First-principles data

When hexagonal Sn3Pr5 [P6_3/mcm] is calculated with r2SCAN meta-GGA, the elastic constant C11 is 106 GPa, the elastic constant C12 is 31.6 GPa, the elastic constant C13 is 32.0 GPa, the elastic constant C33 is 80.4 GPa and the elastic constant C44 is 31.1 GPa. When orthorhombic Ca3Si [Pnma] is calculated with r2SCAN meta-GGA, the R(450 nm) is 48 %, the R(550 nm) is 55 %, the R(633 nm) is 55 % and the R(650 nm) is 55 %. When trigonal TcZnF6 [P-31c] is calculated with r2SCAN shifted to the HSE06 gap, the RI at 589 nm (polarization ⊥ c) is 1.64 and the n_c(589 nm) is 1.66. When tetragonal Zn2BaGe2 [I4/mmm] is calculated with r2SCAN meta-GGA, the V_zz(Ba) is 5.10 ×10²¹ V/m², the asymmetry parameter η of the Ba EFG tensor is 0.00, the magnitude of e²qQ/h at the Ba site is 29.1 MHz, the highest-frequency Ba NQR line is 14.6 MHz, the V_zz(Zn) is -1.81 ×10²¹ V/m² and the asymmetry parameter η of the Zn EFG tensor is 0.00.